Relaxed structures from a DFT study of Sn on In's site at the P core of the 30° Shockley partial in InP (F-43m)

They can include metastable forms and reference structures, such as a clean host or a free molecule. Learned potentials proposed many of the starting structures, and made any amorphous part.

The defect in the dipole's cell (In287P288Sn, charge -1), relaxed in r2SCAN:
576
Lattice="22.3452 -20.4671 0.9988 21.172 20.4671 -0.9253 0 0 16.707" pbc="T T T"
P 13.009 9.786 -0.411
In 27.555 7.228 -0.252
In 15.436 10.63 -0.276
In 29.916 10.667 -0.331
P 17.889 6.372 -0.232
P 25.148 6.377 -0.194
In 20.311 7.223 -0.193
P 20.288 9.78 -0.205
P 27.522 9.782 -0.248
In 22.704 10.636 -0.197
P 15.47 13.191 -0.247
P 22.715 13.193 -0.152
In 17.895 14.042 -0.166
In 25.125 14.06 -0.183
In 25.224 3.824 -0.137
P 17.969 16.598 -0.069
P 25.178 16.613 -0.094
Sn 15.709 0.392 0.009
In 20.396 17.468 -0.044
In 27.998 -2.98 0.23
In 13.46 -2.98 0.263
P 32.976 -3.743 0.367
In 11.171 -6.465 0.499
In 32.95 -6.323 0.48
P 11.137 -3.957 0.516
P 8.747 -7.264 0.64
In 6.409 -2.939 0.783
In 35.418 -2.93 0.852
P 6.531 -0.393 0.988
In 4.167 0.434 1.007
P 42.954 -0.441 1.114
In 40.565 0.423 1.177
P 35.618 -0.398 1.288
P 4.413 2.993 1.259
In 6.867 3.807 1.326
P 6.926 6.378 1.426
In 35.926 3.882 1.524
P 35.971 6.433 1.562
In 9.361 7.197 1.6
P 11.862 2.907 1.701
P 33.521 3.124 1.692
P 14.245 6.361 1.747
In 31.148 7.291 1.707
P 31.132 9.834 1.738
In 11.795 10.669 1.658
P 28.764 6.387 1.831
In 16.663 7.221 1.847
P 16.655 9.779 1.821
In 26.313 10.629 1.847
In 14.256 3.798 1.853
In 28.828 3.828 1.888
P 21.525 6.377 1.902
In 23.938 7.225 1.894
P 23.904 9.778 1.889
In 19.076 10.632 1.882
P 19.097 13.189 1.924
P 26.304 13.178 1.892
In 21.514 14.049 1.943
P 31.262 -0.456 1.976
P 19.188 2.98 1.953
P 26.428 2.97 1.955
In 21.605 3.826 1.965
P 21.575 16.605 2.04
In 23.992 17.478 2.01
P 9.819 -0.624 2.081
P 16.919 -0.411 2.126
P 24.177 -0.443 2.1
In 12.08 0.364 2.111
In 19.345 0.436 2.094
In 26.577 0.416 2.065
P 19.529 -17.483 2.304
In 21.939 -16.622 2.258
P 22.008 -14.061 2.34
In 24.426 -13.213 2.345
P 19.584 -7.237 2.35
In 21.995 -6.396 2.332
P 21.93 -3.839 2.251
In 17.061 -3.001 2.265
In 24.344 -2.995 2.262
In 33.507 0.658 2.334
In 17.201 -13.194 2.4
P 24.447 -10.651 2.371
P 17.202 -10.639 2.424
In 19.609 -9.795 2.374
In 26.869 -9.81 2.415
P 26.858 -7.249 2.38
In 14.736 -6.388 2.433
P 14.668 -3.828 2.364
P 29.232 -3.84 2.351
In 31.653 -2.953 2.391
In 29.28 -6.397 2.454
P 31.729 -10.689 2.553
In 12.374 -9.81 2.563
P 12.351 -7.266 2.6
P 34.165 -7.221 2.597
In 9.937 -3.03 2.619
In 7.533 -6.431 2.74
In 36.6 -6.401 2.828
P 7.548 -3.9 2.831
P 36.66 -3.842 2.923
In 39.109 -3.011 3.025
P 2.98 -0.428 3.102
In 7.86 0.416 3.146
P 39.368 -0.462 3.247
In 0.595 0.433 3.164
In 36.979 0.37 3.358
P 8.091 2.97 3.442
P 37.099 2.953 3.575
In 10.555 3.718 3.728
P 10.581 6.31 3.716
In 34.776 7.267 3.665
In 32.381 3.986 3.808
P 32.346 6.513 3.799
In 12.995 7.202 3.819
P 13.008 9.779 3.764
In 29.927 10.653 3.843
P 17.889 6.376 3.947
In 27.558 7.236 3.921
P 27.524 9.787 3.926
In 15.431 10.633 3.899
P 15.458 13.197 3.929
P 15.527 2.968 3.959
P 30.036 2.966 3.963
In 17.947 3.821 4.025
In 25.22 3.822 4.036
P 25.152 6.377 3.979
In 20.308 7.224 3.986
P 20.287 9.779 3.972
In 22.702 10.634 3.98
P 22.711 13.19 4.024
In 17.884 14.041 4.014
In 25.123 14.05 3.992
In 30.122 0.387 4.102
P 22.817 2.969 4.059
P 17.947 16.598 4.12
P 25.167 16.607 4.087
In 20.37 17.467 4.136
P 27.732 -0.453 4.19
P 20.566 -0.437 4.176
In 15.64 0.422 4.232
In 22.966 0.417 4.171
P 23.13 -17.473 4.346
In 25.555 -16.615 4.346
P 18.307 -3.83 4.349
In 20.711 -2.991 4.327
P 13.246 -0.444 4.299
In 18.318 -16.631 4.401
P 25.63 -14.054 4.438
In 20.799 -13.211 4.432
P 23.21 -7.244 4.428
In 18.37 -6.39 4.434
P 25.565 -3.848 4.369
In 27.984 -2.995 4.413
P 18.39 -14.068 4.475
In 28.058 -13.214 4.5
P 20.814 -10.65 4.46
P 28.091 -10.647 4.516
In 15.998 -9.797 4.52
In 23.229 -9.803 4.455
P 15.971 -7.244 4.499
In 25.629 -6.404 4.456
P 32.989 -3.731 4.541
In 13.465 -2.989 4.467
P 13.602 -10.658 4.618
In 30.52 -9.799 4.621
P 30.533 -7.223 4.562
In 11.134 -6.404 4.697
In 32.954 -6.315 4.655
P 11.087 -3.849 4.741
P 8.738 -7.271 4.814
In 6.412 -3.01 4.944
In 35.457 -2.972 5.023
In 33.591 0.65 5.133
P 6.574 -0.451 5.164
In 4.192 0.438 5.201
P 42.884 -0.439 5.301
In 40.495 0.426 5.379
P 4.419 2.995 5.436
P 35.836 -0.474 5.49
In 6.859 3.841 5.505
P 6.921 6.401 5.604
In 35.953 3.888 5.68
P 35.98 6.435 5.74
In 9.36 7.206 5.773
In 11.795 10.67 5.831
P 11.826 2.879 5.895
P 33.564 3.101 5.865
P 14.226 6.353 5.934
In 31.142 7.292 5.908
P 31.131 9.831 5.923
In 14.253 3.785 6.018
In 28.817 3.829 6.031
P 28.758 6.387 6.004
In 16.651 7.213 6.021
P 16.648 9.774 5.995
In 26.315 10.624 6.024
P 19.196 2.977 6.117
P 26.419 2.968 6.128
In 21.606 3.825 6.139
P 21.531 6.378 6.077
In 23.943 7.224 6.068
P 23.905 9.777 6.064
In 19.07 10.625 6.057
P 19.093 13.182 6.098
P 26.302 13.175 6.071
In 21.508 14.044 6.117
P 16.994 -0.442 6.248
P 31.464 -0.384 6.179
P 21.562 16.6 6.211
In 23.973 17.476 6.183
P 24.147 -0.447 6.282
In 19.376 0.428 6.254
In 26.538 0.415 6.262
In 21.921 -16.616 6.437
P 21.923 -3.839 6.429
In 17.102 -2.995 6.44
In 24.336 -2.997 6.44
P 19.51 -17.481 6.483
P 22 -14.056 6.518
In 24.417 -13.201 6.523
P 24.445 -10.641 6.549
P 19.581 -7.235 6.527
In 21.993 -6.395 6.511
P 14.723 -3.873 6.513
P 29.257 -3.815 6.525
In 12.068 0.37 6.463
In 17.208 -13.192 6.574
P 17.205 -10.639 6.603
In 19.611 -9.792 6.551
In 26.869 -9.799 6.595
P 26.865 -7.236 6.558
In 14.763 -6.424 6.597
In 29.29 -6.378 6.629
In 31.682 -2.908 6.568
P 31.728 -10.683 6.729
In 12.385 -9.852 6.715
P 12.379 -7.315 6.719
P 34.162 -7.221 6.772
In 7.535 -6.453 6.921
In 9.93 -3.116 6.917
In 36.596 -6.404 7.017
P 7.527 -3.911 7.027
P 36.646 -3.847 7.13
In 39.086 -2.995 7.213
P 2.948 -0.43 7.255
In 0.57 0.438 7.316
In 7.644 0.435 7.307
P 39.306 -0.443 7.468
In 36.916 0.451 7.611
P 8.076 2.962 7.606
P 9.916 -0.638 7.731
P 37.096 3.006 7.767
In 34.768 7.259 7.846
In 10.552 3.735 7.918
P 10.57 6.32 7.892
P 13.005 9.787 7.941
In 32.365 3.897 7.957
P 32.354 6.449 7.968
In 12.989 7.213 7.998
In 29.916 10.642 8.023
P 15.558 2.971 8.121
P 29.997 2.997 8.13
P 17.898 6.388 8.119
In 27.555 7.221 8.102
P 20.288 9.784 8.148
P 27.518 9.775 8.105
In 15.433 10.629 8.076
P 15.466 13.19 8.106
In 30.173 0.45 8.209
P 22.82 2.969 8.236
In 17.968 3.836 8.185
In 25.225 3.823 8.215
P 25.148 6.376 8.158
In 20.316 7.23 8.159
In 22.703 10.633 8.156
P 22.704 13.187 8.201
In 17.89 14.04 8.188
In 25.113 14.04 8.17
P 27.777 -0.436 8.339
In 15.851 0.433 8.344
P 17.957 16.597 8.286
P 25.132 16.593 8.26
In 20.38 17.468 8.315
P 13.519 -0.498 8.384
P 20.562 -0.435 8.367
In 22.958 0.417 8.363
P 23.122 -17.471 8.518
In 25.546 -16.609 8.52
P 18.31 -3.839 8.538
P 25.572 -3.837 8.545
In 20.711 -2.988 8.51
In 18.327 -16.618 8.588
P 25.625 -14.05 8.612
In 20.799 -13.202 8.614
P 20.815 -10.641 8.64
In 23.23 -9.796 8.636
P 23.212 -7.237 8.607
In 18.369 -6.396 8.618
In 25.632 -6.395 8.633
In 13.547 -3.05 8.616
In 27.993 -2.98 8.583
P 18.392 -14.057 8.657
In 28.053 -13.211 8.685
P 28.088 -10.646 8.696
In 15.991 -9.808 8.701
P 15.97 -7.255 8.686
P 30.528 -7.222 8.739
P 32.976 -3.742 8.721
P 13.588 -10.659 8.805
In 30.516 -9.795 8.796
In 11.184 -6.577 8.841
In 32.951 -6.322 8.833
P 11.231 -4.063 8.848
P 8.743 -7.287 8.991
In 6.355 -3.007 9.125
In 35.418 -2.928 9.206
P 6.389 -0.448 9.316
In 4.056 0.466 9.386
P 42.928 -0.441 9.484
In 40.544 0.426 9.538
P 35.62 -0.397 9.642
P 4.402 3.006 9.614
In 6.861 3.825 9.689
P 6.919 6.389 9.783
In 35.927 3.881 9.881
P 35.972 6.431 9.924
P 9.98 -0.643 9.986
P 11.894 2.926 10.039
P 33.52 3.123 10.048
In 9.354 7.218 9.95
In 11.796 10.672 10.012
P 14.248 6.386 10.105
In 31.148 7.285 10.063
P 31.133 9.827 10.096
In 14.3 3.828 10.17
In 28.827 3.826 10.243
P 28.763 6.384 10.186
In 16.671 7.232 10.196
In 23.945 7.231 10.247
P 16.658 9.789 10.175
P 23.911 9.785 10.241
In 19.079 10.636 10.236
In 26.321 10.635 10.201
P 26.316 13.187 10.243
P 31.261 -0.455 10.33
P 19.197 2.981 10.29
P 26.427 2.969 10.309
In 21.607 3.83 10.312
P 21.533 6.383 10.253
P 19.096 13.192 10.279
In 21.513 14.048 10.3
In 12.264 0.404 10.38
In 26.573 0.416 10.422
P 21.566 16.603 10.396
In 23.979 17.473 10.374
P 16.994 -0.435 10.48
P 24.171 -0.44 10.46
In 19.377 0.432 10.451
In 21.927 -16.615 10.618
P 21.927 -3.835 10.611
In 17.108 -2.991 10.626
In 24.341 -2.992 10.618
P 19.52 -17.481 10.662
P 22.001 -14.055 10.696
In 24.418 -13.207 10.706
P 24.443 -10.646 10.727
In 19.609 -9.791 10.732
P 19.582 -7.232 10.711
P 26.854 -7.244 10.736
In 21.994 -6.392 10.69
P 14.729 -3.87 10.72
P 29.23 -3.838 10.705
In 31.652 -2.953 10.745
In 33.506 0.657 10.689
In 17.201 -13.195 10.758
P 17.203 -10.64 10.785
In 26.864 -9.804 10.775
In 14.762 -6.423 10.782
In 29.278 -6.395 10.809
In 9.98 -3.109 10.834
P 31.725 -10.675 10.904
In 12.384 -9.844 10.917
P 12.376 -7.304 10.949
P 34.165 -7.219 10.951
In 7.548 -6.426 11.092
In 36.599 -6.4 11.183
P 7.57 -3.879 11.161
In 7.837 0.406 11.243
P 36.658 -3.841 11.278
In 39.105 -3.011 11.383
P 2.948 -0.435 11.481
In 0.57 0.438 11.533
P 39.362 -0.462 11.612
In 36.975 0.37 11.718
P 8.144 2.928 11.752
P 37.096 2.954 11.934
In 34.775 7.271 12.028
In 10.595 3.761 12.061
P 10.583 6.339 12.055
P 13.012 9.788 12.121
In 32.381 3.987 12.164
P 32.346 6.514 12.156
In 13.005 7.214 12.178
In 29.928 10.666 12.196
P 15.554 2.988 12.294
P 30.036 2.967 12.319
P 17.901 6.389 12.296
P 25.154 6.381 12.334
In 20.32 7.233 12.336
In 27.56 7.241 12.275
P 20.296 9.788 12.325
P 27.527 9.794 12.281
In 15.435 10.64 12.254
In 22.711 10.642 12.334
P 15.46 13.202 12.284
In 25.137 14.061 12.347
P 22.816 2.972 12.411
In 17.972 3.836 12.358
In 25.22 3.826 12.389
P 22.725 13.198 12.376
In 17.887 14.044 12.371
P 25.196 16.617 12.428
P 13.362 -0.464 12.517
P 27.731 -0.452 12.546
In 15.726 0.448 12.508
In 22.966 0.42 12.539
In 30.121 0.388 12.457
P 17.95 16.6 12.477
In 20.374 17.467 12.497
P 20.565 -0.433 12.557
P 23.126 -17.47 12.7
In 25.553 -16.614 12.713
P 18.31 -3.826 12.729
P 25.564 -3.845 12.726
In 20.716 -2.987 12.693
In 18.314 -16.629 12.76
P 18.388 -14.066 12.834
P 25.628 -14.053 12.794
In 20.795 -13.208 12.792
P 20.812 -10.647 12.818
In 23.227 -9.801 12.813
P 23.208 -7.242 12.786
In 18.37 -6.388 12.801
In 25.628 -6.401 12.814
In 13.484 -3.016 12.779
In 27.984 -2.994 12.769
In 28.058 -13.216 12.867
P 28.091 -10.649 12.872
In 15.998 -9.796 12.883
P 15.972 -7.243 12.872
P 30.533 -7.222 12.916
P 32.989 -3.731 12.895
P 13.601 -10.654 12.99
In 30.519 -9.797 12.978
In 11.139 -6.396 13.008
In 32.953 -6.315 13.01
P 11.094 -3.836 13
P 8.742 -7.255 13.17
In 6.441 -2.977 13.295
In 35.456 -2.973 13.378
P 6.7 -0.424 13.413
In 4.282 0.423 13.512
In 33.589 0.651 13.488
P 42.883 -0.441 13.672
In 40.495 0.426 13.742
P 35.832 -0.475 13.848
P 4.446 2.984 13.779
In 6.899 3.791 13.852
P 6.937 6.366 13.946
In 35.951 3.892 14.038
P 35.979 6.44 14.101
In 9.365 7.201 14.133
P 11.862 2.968 14.204
P 33.563 3.101 14.22
In 11.795 10.671 14.188
In 14.278 3.805 14.343
P 14.251 6.37 14.293
In 31.142 7.304 14.262
P 16.659 9.786 14.349
P 31.13 9.845 14.277
In 11.983 0.423 14.446
In 28.817 3.834 14.385
P 21.531 6.381 14.431
P 28.76 6.393 14.358
In 16.669 7.228 14.372
In 23.944 7.229 14.423
P 23.911 9.783 14.419
In 19.081 10.634 14.411
In 26.32 10.637 14.38
P 26.315 13.188 14.426
P 31.464 -0.385 14.533
P 19.195 2.983 14.468
P 26.419 2.971 14.482
In 21.611 3.828 14.492
P 19.104 13.19 14.451
In 21.522 14.051 14.472
In 24.008 17.481 14.536
P 16.947 -0.421 14.646
P 24.149 -0.446 14.645
In 19.368 0.44 14.63
In 26.54 0.418 14.619
P 21.589 16.607 14.562
P 19.512 -17.481 14.838
In 21.924 -16.618 14.796
P 21.926 -3.839 14.792
In 17.073 -3.006 14.807
In 24.339 -2.996 14.799
P 22.001 -14.057 14.873
In 17.207 -13.188 14.934
In 24.418 -13.204 14.882
P 24.447 -10.643 14.903
In 19.609 -9.791 14.91
P 19.581 -7.234 14.89
P 26.867 -7.238 14.911
In 21.993 -6.396 14.87
P 14.681 -3.841 14.884
P 29.259 -3.816 14.879
In 31.682 -2.908 14.922
P 17.203 -10.634 14.967
In 26.871 -9.801 14.952
In 14.743 -6.398 14.955
In 29.291 -6.38 14.985
P 31.729 -10.687 15.082
In 12.374 -9.807 15.072
P 12.351 -7.262 15.077
P 34.163 -7.22 15.127
In 9.948 -3.01 15.166
In 7.544 -6.41 15.282
In 36.597 -6.404 15.372
P 7.557 -3.874 15.374
P 36.648 -3.847 15.485
In 39.088 -2.996 15.569
P 3.017 -0.426 15.58
In 7.841 0.382 15.624
P 10.13 -0.586 15.681
In 0.626 0.433 15.659
P 39.305 -0.444 15.827
In 36.916 0.45 15.966
P 8.105 2.943 15.96
P 37.098 3.005 16.121
P 10.581 6.31 16.244
In 34.763 7.279 16.199
In 10.563 3.715 16.267
In 32.365 3.904 16.311
P 32.354 6.456 16.32
In 12.991 7.211 16.354
P 15.554 2.941 16.494
P 29.998 3 16.483
In 17.983 3.82 16.548
In 30.177 0.453 16.563
P 22.816 2.97 16.593
P 13.348 -0.412 16.678
P 20.547 -0.437 16.732
P 27.782 -0.435 16.691
In 22.951 0.418 16.721
P 23.141 -17.474 16.866
In 18.329 -16.62 16.943
In 25.57 -16.623 16.87
P 18.294 -3.833 16.898
P 25.578 -3.839 16.899
In 20.703 -2.993 16.867
P 18.394 -14.059 17.011
P 25.636 -14.06 16.96
In 20.801 -13.206 16.968
In 28.069 -13.231 17.029
P 28.094 -10.66 17.044
P 20.819 -10.646 16.993
In 23.233 -9.8 16.989
P 15.95 -7.232 17.046
P 23.217 -7.241 16.96
In 18.357 -6.395 16.975
In 25.635 -6.397 16.987
In 15.983 -9.789 17.058
P 30.53 -7.229 17.093
P 13.578 -10.634 17.158
In 30.519 -9.804 17.152
